Calculated properties

With r2SCAN meta-GGA, we obtain for intermetallic RuPd$_3$Pt$_4$ (I4/mmm) a mean atoms-in-molecules (AIM) basin volume for Ru of 13.3 Å^3, a mean atoms-in-molecules (AIM) basin volume for Pd of 14.0 Å^3 and a mean atoms-in-molecules (AIM) basin volume for Pt of 16.2 Å^3.
Calculations on sodalite-type Na$_4$Ga$_3$Ge$_3$O$_{12}$Cl with r2SCAN meta-GGA yield a CBM effective mass of 0.46 mₑ.
Calculations on Sr$_3$SbAs (P2$_1$/c) with r2SCAN+rVV10 shifted to the HSE06 gap yield a theoretical optical absorption onset relative to E$_g$ of 0.26 eV, an energy at which direct absorption first reaches 10 per micrometre of 1.98 eV, an optical absorption coefficient for vertical transitions at a wavelength of 589 nm of 18 per μm and a η$_{max}$ of an ideal 0.5 μm thick solar cell (direct transitions only) of 27.0 %.
With r2SCAN meta-GGA, we obtain for RhGe (rhodium germanide) (P2$_1$/c) an unscreened plasma energy of the conduction electrons of 1.68 eV, a minimum Drude plasma frequency over polarization directions of 1.56 eV, a lowest plasmon frequency of 19.64 eV, a solar absorptivity of the opaque material of 47 %, a fraction of daylight transmitted by a 10-nm-thick film of 21 % and a hyperbolic bandwidth of 0.00 eV.
With HSE06 hybrid DFT, we obtain for FrFe(SeO4)2 (R-3) a largest absolute integrated magnetization in any Fe atomic sphere of 4.10 μB.
Calculations on intermetallic La$_2$MgPt$_4$Sn$_3$ (P$\bar{4}$m2) with r2SCAN meta-GGA yield a real part of the dielectric function at 633 nm of -1.6 and an imaginary part of the dielectric constant at a wavelength of 633 nm of 13.
Calculations on BaCrUO6 (C2) with r2SCAN+U yield an effective mass of holes in the b direction of 2.6 mₑ, a m* of holes at 22° from the a-axis of 5.1 mₑ and a hole effective mass along a direction 21° from [101] of 16 mₑ.
Calculations on ordered CrSeI$_{0.5}$Br$_{0.5}$ (Pmm2) with r2SCAN+rVV10 shifted to the HSE06 gap yield an index of refraction for a-polarized light (589 nm) of 3.27, a refractive index n along [010] at λ = 589 nm of 1.94 and a refractive index along the c axis at 589 nm of 2.97.
Calculations on the nickel telluride NiTe$_5$ (Cmmm) with r2SCAN+rVV10 yield a magnitude of the Ni spin magnetic moment with spin-orbit coupling of 0.27 μB.
Calculations on intermetallic BaPdPtBi$_2$ (P2$_1$/m) with r2SCAN+rVV10 yield a spectral reflectance R(λ) at 450 nm of 39 %, a spectral reflectance R(λ) at 550 nm of 42 %, a spectral reflectance R(λ) at 633 nm of 49 % and a spectral reflectance R(λ) at 650 nm of 50 %.
Calculations on the lanthanum chromium rhenium oxide LaCrReO$_6$ (P$\bar{3}$1c) with r2SCAN+U yield an E$_{hull}$ of 42 meV per atom, a crystal density of 6.61 g/cm³ and a SOC-corrected formation energy of -2.565 eV/atom.
Calculations on the barium palladium oxide BaPdO$_2$ (Cmcm) with r2SCAN shifted to the HSE06 gap yield a zero-frequency electronic refractive index of 2.18, an electronic contribution to the dielectric constant of 4.77, an index of refraction at 589 nm of 2.29, a long-wavelength birefringence of 0.277, a birefringence (λ = 589 nm) of 0.375 and an energy at which direct absorption first reaches 1 per micrometre of 2.73 eV.
Calculations on Mg$_3$Sb$_2$ (magnesium antimonide) (R$\bar{3}$c) with r2SCAN+rVV10 yield an electron effective mass in the ab plane of 0.39 mₑ and an electron effective mass m$_e$* along the c direction of 0.36 mₑ.
Calculations on the copper manganese oxide CuMnO$_3$ (P$\bar{1}$) with r2SCAN+U shifted to the HSE06 gap yield a zero-frequency electronic refractive index of 2.60, an electronic contribution to the dielectric constant of 6.76, an index of refraction at 589 nm of 2.85, a long-wavelength birefringence of 0.169, a birefringence (λ = 589 nm) of 0.298 and an energy at which direct absorption first reaches 1 per micrometre of 2.47 eV.
Calculations on the cesium lead bromide Cs$_2$Pb$_3$Br$_8$ (C2/m) with r2SCAN+rVV10 (remark: elastically unstable) yield an elastic constant C$_{46}$ of 0.0 GPa.
Calculations on intermetallic PaSc$_3$Ru$_3$ (R3m) with r2SCAN meta-GGA yield a volume-normalized absorption cross section of a small nanosphere in water (400–700 nm) of 9.7 μm²/μm³ and a volume-normalized absorption cross section of a small nanosphere in water (700–1350 nm) of 3.7 μm²/μm³.